We ran DFT-PBEsol on the band of the antisymmetric Si-N stretch of NH bonded to two Si (one mode per cell) at the reacting site before the step Ru(chd)(CO)3 → Ru(chd)(CO)2* + CO (chd = 1,3-cyclohexadiene) on β-Si3N4(0001) with 6.0 NH2 and 6.0 NH per nm² (1.5 nm² cell) (remark: not checked against measurements; less sure, as it couples to atoms that were held; rough, from few k-points) and found that its total in-plane IR intensity per cell (both components added) is 430 km/mol.

We ran r2SCAN+rVV10 on the band of the C-H stretch of CH3 bonded to N (the lower in wavenumber of 2 such; 2 modes per cell) at the reacting site before the step NMe2* → NMe* + CH3* (earlier: NMe2 is adsorbed alone) on Mo(110) with no preadsorbed species (1.1 nm² cell) (remark: not checked against measurements) and found that its infrared intensity per cell for polarization perpendicular to the surface is 13 km/mol.

When the band of the Si-N stretch of NH bonded to Mo and Si (mixed with the Mo-N stretch of NH bonded to Mo and Si; the higher in wavenumber of 2 such; one mode per cell) at the reacting site after the step N-H* + MoO2Cl2 → N-MoO2Cl* + HCl on Si(100)-(2×1), with one NH2 and one H on each dimer, and every NH2 on the same side of the row (1.2 nm² cell) is calculated with DFT-PBEsol (remark: not checked against measurements; the product may have lower forms), the infrared intensity per cell for polarization perpendicular to the surface is 78 km/mol.

We ran r2SCAN+rVV10 on the band of the rock of OH2 bonded to La (mixed with the wag of OH2 bonded to La; one mode per cell) at the reacting site after the step La-O-H* + Hf(NMe2)4 → La-O-Hf(NMe2)3* + HNMe2 (earlier: LaCp3 binds at O-H and loses Cp as CpH, then H2O replaces the grafted group's Cp with OH, releasing CpH (twice)) on α-cristobalite SiO2(101) with 4.9 single silanols per nm² (1.6 nm² cell) (remark: not checked against measurements; other bonds also changed, which the equation doesn't show; the product may have lower forms) and found that its infrared intensity per cell for polarization perpendicular to the surface is 96 km/mol.

We ran DFT-PBEsol on the band of the skeletal bend at N bonded to two C and Si (mixed with the torsion of CH3 bonded to C; skeletal bend at CH2 bonded to C and N; the lower in wavenumber of 2 such; one mode per cell) at the reacting site before the step O-H* + O-SiH2(NEt2)* → (O)2SiH2* + HNEt2 (earlier: SiH2(NEt2)2 binds at O-H and loses NEt2 as HNEt2) on amorphous InGaZnO4 with a surface OH density of 6.9 nm⁻² (1.2 nm² cell) (remark: not checked against measurements; one small patch, and a learned potential made the glass) and found that its infrared intensity per cell for polarization perpendicular to the surface is 0.0 km/mol.

When the band of the W-O stretch of O bonded to Hf and two W (one mode per cell) at the reacting site after the step HfCl4 → HfCl3* + Cl* on W(110)-(2×1)-O surface, 0.5 ML O in threefold hollows (1.1 nm² cell) is calculated with DFT-PBEsol (remark: not checked against measurements; the product may have lower forms), the infrared intensity per cell for polarization perpendicular to the surface is 4.3 km/mol.

When the band of the O-H stretch of weakly hydrogen-bonded OH bonded to two Al (3 modes per cell) at the reacting site after the step O-H* + HfI4 → O-HfI3* + HI on hydroxylated α-Al2O3(0001), with 15.3 bridging OH per nm² (1.4 nm² cell) is calculated with rev-vdW-DF2 (remark: not checked against measurements; the product may have lower forms), the infrared intensity per cell for polarization perpendicular to the surface is 140 km/mol.

When the band of the antisymmetric Hf-O stretch of O bonded to two Hf and Mo (one mode per cell) at the reacting site before the step O-MoF5* + H2O → O-MoF4(OH)* + HF (earlier: MoF6 binds at O-H and loses F as HF) on hydroxylated monoclinic HfO2(-111) with terminal and bridging OH densities of 2.3 and 2.3 nm⁻² respectively (1.3 nm² cell) is calculated with DFT-PBEsol (remark: not checked against measurements; other bonds also changed, which the equation doesn't show; rough, from few k-points), the total in-plane IR intensity per cell (both components added) is 65 km/mol.

When the band of the O-H stretch of hydrogen-bonded OH bonded to three Ti (the lower in wavenumber of 2 such; one mode per cell) at the reacting site after the step O-H* + MoO2Cl2 → O-MoO2Cl* + HCl on TiN(111) surface with a complete O layer in place of the next N layer and H on a third of the O atoms (0.9 nm² cell) is calculated with DFT-PBEsol (remark: not checked against measurements; an idealized termination; the product may have lower forms), the infrared intensity per cell for polarization perpendicular to the surface is 8.6 km/mol.

When the band of the skeletal bend at N bonded to two C and two Ir (mixed with the antisymmetric Ir-N stretch of N bonded to two C and two Ir; skeletal bend at Ir bonded to 9 Ir and N; the lower in wavenumber of 2 such; one mode per cell) at the reacting site after the step SiMe3* → SiMe2* + Me* (earlier: SiMe3(NMe2) dissociates at its bond to NMe2) on bare Ir(111) (1.0 nm² cell) is calculated with rev-vdW-DF2 (remark: not checked against measurements; the product may have lower forms), the infrared intensity per cell for polarization perpendicular to the surface is 0.0 km/mol.

We ran rev-vdW-DF2 on the band of the skeletal bend at Ge bonded to three Ge and N (mixed with the motion of the slab's own bonds; torsion of CH3 bonded to N; one mode per cell) at the reacting site after the step SiMe3(NMe2) → SiMe3* + NMe2* on bare Ge(100), with buckled dimers (p(2×2)) (1.3 nm² cell) (remark: not checked against measurements; the product may have lower forms) and found that its infrared intensity per cell for polarization perpendicular to the surface is 0.0 km/mol.

We ran r2SCAN+rVV10 on the band of the O-H stretch of OH bonded to Si (3 modes per cell) at the reacting site before the step O-H* + HfCl4 → O-HfCl3* + HCl on Si0.5Ge0.5(100), with OH on each dimer's Si and H on its Ge, on alternate sides of the row (1.2 nm² cell) (remark: not checked against measurements; one random arrangement of the alloy) and found that its infrared intensity per cell for polarization perpendicular to the surface is 47 km/mol.

We ran DFT-PBEsol on the band of the skeletal bend at Mo bonded to Cl and three O (mixed with the skeletal bend at Ga bonded to three As and O; one mode per cell) at the reacting site after the step O-H* + MoO2Cl2 → O-MoO2Cl* + HCl on GaAs(110) fully covered with Ga–OH and As–H groups (one adsorbate per top-layer Ga or As) (1.4 nm² cell) (remark: not checked against measurements; the product may have lower forms) and found that its infrared intensity per cell for polarization perpendicular to the surface is 1.5 km/mol.

When the band of the C-H stretch of CH bonded to three C (the higher in wavenumber of 2 such; 3 modes per cell) at the reacting site after the step C-H* + Hf(NMe2)4 → C-Hf(NMe2)3* + HNMe2 on diamond(111), with one H on each top C atom (0.9 nm² cell) is calculated with rev-vdW-DF2 (remark: not checked against measurements; the product may have lower forms), the infrared intensity per cell for polarization perpendicular to the surface is 9.8 km/mol.

We ran rev-vdW-DF2 on the band of the umbrella of CH3 bonded to O (one mode per cell) at the reacting site before the step OMe* → O* + CH3* (earlier: OMe is adsorbed alone) on bare Rh(111) (1.0 nm² cell) (remark: not checked against measurements) and found that its infrared intensity per cell for polarization perpendicular to the surface is 0.1 km/mol.

When the band of the Mo-O stretch of O bonded to two Co and Mo (one mode per cell) at the reacting site after the step MoO2Cl2 → MoO2Cl* + Cl* on Co(0001) with no preadsorbed species (0.8 nm² cell) is calculated with rev-vdW-DF2 (remark: not checked against measurements; the product may have lower forms), the infrared intensity per cell for polarization perpendicular to the surface is 0.0 km/mol.

We ran rev-vdW-DF2 on the band of the symmetric La-F stretch of F bonded to two La (mixed with the antisymmetric La-F stretch of F bonded to four La; antisymmetric La-F stretch of F bonded to three La; one mode per cell) on fluorinated hexagonal La2O3(0001), with 15.0 F per nm² (1.2 nm² cell) (remark: not checked against measurements; one of several forms of this termination; less sure, as it couples to atoms that were held) and found that its infrared intensity per cell for polarization perpendicular to the surface is 5.1 km/mol.

We ran DFT-PBEsol on the band of the torsion of SH bonded to Zn (mixed with the torsion of SH2 bonded to Zn; one mode per cell) at the reacting site before the step S-H* + HfCl4 → S-HfCl3* + HCl on ZnS(110) (B3 structure) with a partially dissociated H2S layer (1:1 with surface Zn, one-third present as SH + H) (1.2 nm² cell) (remark: not checked against measurements; less sure, as it couples to atoms that were held; rough, from few k-points) and found that its total in-plane IR intensity per cell (both components added) is 12 km/mol.

When the band of the W-Cl stretch of Cl bonded to Ru and W (one mode per cell) at the reacting site after the step WCl4* → WCl3* + Cl* (earlier: WCl5 dissociates at its bond to Cl) on Ru(0001) with no preadsorbed species (1.0 nm² cell) is calculated with rev-vdW-DF2 (remark: not checked against measurements; the product may have lower forms), the infrared intensity per cell for polarization perpendicular to the surface is 1.7 km/mol.

We ran DFT-PBEsol on the band of the symmetric B-H stretch of BH2 bonded to two Si (one mode per cell) at the reacting site after the step B2H6(g) → BH3* + BH3(g) (at the two atoms of one dimer (bare Si and bare Si)) on otherwise H-covered Si0.25Ge0.75(001)-2×1 (2.5 nm² cell) (remark: not checked against measurements; the product may have lower forms; rough, from few k-points) and found that its total in-plane IR intensity per cell (both components added) is 1.5 km/mol.

We ran DFT-PBEsol on the band of the antisymmetric deformation of CH3 bonded to N (mixed with the umbrella of CH3 bonded to N; the lower in wavenumber of 2 such; one mode per cell) at the reacting site after the step SiMe3(NMe2) → SiMe3* + NMe2* on clean (-111) surface of ZrO2 in the monoclinic phase (1.3 nm² cell) (remark: not checked against measurements; the product may have lower forms; rough, from few k-points) and found that its total in-plane IR intensity per cell (both components added) is 9.6 km/mol.

When the band of the Si-N stretch of NH bonded to Al and Si (mixed with the skeletal bend at Si bonded to three C and N; one mode per cell) at the reacting site after the step N-H* + SiMe3(NMe2) → N-SiMe3* + HNMe2 on AlN(10-10) fully covered with Al–NH2 and N–H groups (one adsorbate per top-layer Al or N) (0.9 nm² cell) is calculated with DFT-PBEsol (remark: not checked against measurements; the product may have lower forms), the infrared intensity per cell for polarization perpendicular to the surface is 87 km/mol.